DFT results

| Formula | Space group | Case | Method | Remark | Result |
|---|---|---|---|---|---|
| amorphous In-Ga-Zn oxide (In:Ga:Zn = 2:1:1) | - | O atom (bonded to 2 In and 1 Ga; 3.42 Å from the defect) at interstitial H (charge -1; as H on metal; nearest metals Zn at 1.5 Å, Ga at 2.1 Å, In at 2.6 Å, In at 3.2 Å and Ga at 3.5 Å) | r²SCAN | not checked against measurements; a learned potential made the glass; usually not the lowest form at this charge; without the cell's charged background, about 0.2 eV higher per unit of positive charge; with the core hole its sign may differ | initial-state O 1s binding-energy shift (relative to its element's mean in the defect-free film) 0.10 eV; initial-state O 1s binding-energy shift (relative to the same atom without the defect) 0.00 eV |
| rutile stannic oxide | - | Cl at the O position paired with a vacant O site, in the lowest form on its migration path | HSE06 | a rival form or path lies close; not checked against measurements | lowest principal value of the elastic dipole (positive if it expands the crystal) (charge +3, Fermi level at the valence band top) 10.2 eV; middle principal value of the elastic dipole (positive if it expands the crystal) (charge +3, Fermi level at the valence band top) 16.7 eV; highest principal value of the elastic dipole (positive if it expands the crystal) (charge +3, Fermi level at the valence band top) 22.2 eV |
| magnesium- and tungsten-codoped wurtzite GaN, with 37.5% and 12.5% of cation sites occupied, respectively | - | stress-free, one quasi-random Ga24Mg18W6N48 cell, single domain | HSE06 | the same calculation in r2SCAN+rVV10 missed its lab check | piezoelectric constant d33 10.9 pm/V; piezoelectric constant d31 -3.2 pm/V; piezoelectric constant d15 -2.8 pm/V; piezoelectric constant d33,f of a clamped film (along c) 8.07 pm/V |
| pristine (0001) facet of Ru | - | ordered monolayer of the alcohol C8H18O (R-OH → RO* + ½ H2, R = octyl), 5.29 molecules per nm², 1 per cell | r2SCAN+rVV10 on rev-vdW-DF2 geometries | this kind of calculation missed its lab check; such changes were mostly too negative | change in work function on coating -2.14 eV |
| clean mixed-dimer GaP(001)-(2×4) surface | - | neutral C atom on P's site, 2.36 nm² cell | HSE06-D3(BJ)//r2SCAN+rVV10 | r2SCAN+rVV10 missed its lab check; includes a rearrangement of the surface; its electronic state is in doubt | segregation energy from the seventh atomic layer to the top atomic layer (negative if favourable) 0.39 eV |
| Sc/V co-substituted anatase TiO2 with 1 Sc and 1 V on the Ti sublattice per 8 f.u. | - | lowest arrangement found, stress-free | PBEsol | the same calculation in r2SCAN+rVV10 missed its lab check; these methods wrongly put other TiO2 phases below rutile | energy relative to the rutile phase -32.4 meV per formula unit |
| methylated amorphous SiO2 (a model of SiOCH), with 2.8 Si-CH3 and 1.4 OH per nm² | - | reaction O-H* + Ru(EtCp)(dmpd) → O-Ru(EtCp)* + Hdmpd (Ru(EtCp)(dmpd) = (2,4-dimethylpentadienyl)(ethylcyclopentadienyl)ruthenium) at a full inhibitor layer of (dimethylamino)trimethylsilane (bound by SiMe3(NMe2) + H* → SiC3H9* + C2H7N; 0.7 per nm²), 1.45 nm² cell | r2SCAN+rVV10 | one patch of a glass that a learned potential made; the slab may have a lower form | Bader charge of the reacting O atom at the transition state -1.43 e; Bader charge of the reacting H atom at the transition state 0.47 e; Bader charge of the reacting Ru atom at the transition state 0.81 e; Bader charge of the reacting C atom at the transition state -0.17 e |
| diamond cubic Si | Fd-3m | vacancy of Si next to interstitial Li, net spin 2 μB at charge +1 and 3 μB at charge 0 | DD-r2SCAN | the spin is unsure | mass-weighted displacement ΔQ between the charge states (+1/0) 1.61 amu^½ Å; largest displacement of an atom between the charge states (+1/0) 0.39 Å |
| CHCC* → CHC* + C* on Si-terminated PtSi(011) (b < a < c setting) | - | - | rev-vdW-DF2 | the surface itself rearranges | C-C distance in the transition state (breaking bond) 2.68 Å; magnitude of the transition state's imaginary frequency (rigid slab) 166 cm-1; net Bader charge on the adsorbate in the transition state -2.35 e; zero-point correction to the forward barrier -0.06 eV |
| gaseous O2CH | - | name: the neutral radical of the formato ligand | ωB97X-D3(BJ) | - | least positive Hirshfeld charge on one O atom -0.24 e; most positive Hirshfeld charge on one O atom -0.07 e; Hirshfeld charge on the CH group 0.31 e; lowest Hirshfeld spin population on one O atom 0.07; highest Hirshfeld spin population on one O atom 0.72; Hirshfeld spin population on the CH group 0.21 |
| molybdenum | Im-3m, No. 229 | Ge solute substituting for Mo at the screw dislocation with Burgers vector 1/2⟨111⟩, Burgers vector 1/2⟨111⟩, line along ⟨111⟩, one defect per 8.1 Å of line | PBEsol | - | distance from Ge to its nearest atom (in the bulk) 2.73 Å; Löwdin charge of Ge (in the bulk) -0.48 e |
| O2_ads → 2 O_ads on Rh(111) (CH2CHCH2 precoverage = 2.0 nm⁻²) | - | 1.01 nm² cell | r2SCAN+rVV10//rev-vdW-DF2 | not checked against measurements; the slab's lower magnetic state isn't used | reaction energy (each species adsorbed separately) -2.87 eV |
| gaseous BF3(OH2) | - | name: aquatrifluoroboron | ωB97M-V//ωB97X-D3(BJ) | not checked against measurements; spin-contaminated; not a one-electron transition, so may not be a spectrum's first strong band | anion vertical detachment energy (the anion is in loosely held pieces) 5.98 eV |
| bare (110) face of RuAl | - | surface Ru atom (bonded to 6 Al and 4 Ru, and to Si of the adsorbate; 0.1 Å above the adsorbate-free surface's top heavy atom; one of 2 alike) beside intact adsorbed SiCl2, coverage 1.00 per nm² | PBEsol ΔSCF on r2SCAN+rVV10 geometries | its lab check passed, but had no case like this; at best metastable, as a reacted form is lower | core-level Ru 3d5/2 binding-energy shift (relative to the substrate's own line) 0.09 eV |
| In-Ga-Zn oxide (amorphous, 4:2:3 metal atomic ratio) | - | O atom (bonded to 3 In and 1 Zn; 3.80 Å from the defect) at interstitial H (charge -1; as a hydroxyl; nearest metals Zn at 2.5 Å, In at 2.5 Å, In at 2.5 Å, In at 2.7 Å and Zn at 2.9 Å) | LAK on r2SCAN geometries | such values missed their lab check; a learned potential made the glass; it may ionize in a larger cell; metals trap two of the electrons, and in HSE06 such forms are almost never as stable as charge +1 | quadrupole coupling C_Q of ¹⁷O 2.43 MHz |
| a-InGaZnO4 (cooling rate 3 K/ps) | - | In atom (neighbours O at 2.05, 2.12, 2.18, 2.19 and 2.22 Å; nearest metal Zn at 3.06 Å; 4.6 Å from the defect) at an O vacancy holding one H (charge 0; as H on metal; the missing O was bonded to 3 In; nearest metals In at 2.1 Å, In at 2.1 Å, In at 2.2 Å, Zn at 2.9 Å and Ga at 3.5 Å) | r²SCAN | not checked against measurements; a learned potential made the glass; it may ionize in a larger cell; this method's Ga and In couplings were 30 to 70% too small in two measured radicals; the isotropic part lacks core polarization; this form is never the stable one in HSE06 | isotropic ¹¹⁵In hyperfine coupling 183 MHz; principal ¹¹⁵In hyperfine value (smallest in size) 179 MHz; principal ¹¹⁵In hyperfine value (middle in size) 179 MHz; principal ¹¹⁵In hyperfine value (largest in size) 191 MHz |